DFT results

aqueous cleavage of the Si-O bond of SiF-O at a corner of the cube Si8O12, whose other corners bear H (a cluster model of SiO2) by HF with H3O⁺, 3 extra explicit H2O, [preassociated etchant] = 1 M, associative mechanism by LC-ωPBE-D3(BJ)/SMD//B3LYP-D4 (remark: this method missed its lab check; the change with temperature is unreliable) → per-bond log10 TST rate (rate in s⁻¹) for 1 M preassociated etchant at T = 80 °C -0.3
rhombohedral BTO, substitutional Ta on the Ba site (TaBa) by DD-RSH-CAM (remark: spin-orbit coupling matters here, and is left out; less sure for a partly filled d or f shell) → (3+/2+) CTL above the VBM 3.62 eV, (3+/2+) CTL below the CBM 1.57 eV
zinc-blende SiGe (F-43m), Ir on Si's site, an ordered alloy, charge 0, spin 1/2, about C3v symmetry, nucleus: Ge with 1 Ir at 2.39 Å and 3 Si at 2.39 Å, 2.39 Å from the atom with the most spin by HSE06 (remark: rough, as it's sensitive to the k-mesh; the isotropic part lacks core polarization) → ⁷³Ge isotropic HF parameter a -33.3 MHz, b(⁷³Ge) (hyperfine tensor with A∥ = a + 2b) -8.12 MHz
amorphous Ga-Zn-O with Ga:Zn = 5:1, O atom (neighbours Ga at 1.86 Å (which has 4 O), Ga at 1.90 Å (5 O), Ga at 1.99 Å (5 O)), melt-quench model no. 5, without defects, 1 eV smearing, energy calibration from the experimental ZnO peak position by LAK with a full core hole on r²SCAN geometries (remark: not checked against measurements; a learned potential made the glass) → maximum cross-section σ_max of the 1st of 4 O K-edge absorption peaks 1.18 Mb, X-ray absorption cross-section σ at the 2nd of 4 O K-edge peaks 1.18 Mb, O K-edge XANES intensity at the top of peak 3 of 4 (as a cross section) 0.56 Mb, O K-edge XAS peak cross-section (peak 4 of 4) 0.50 Mb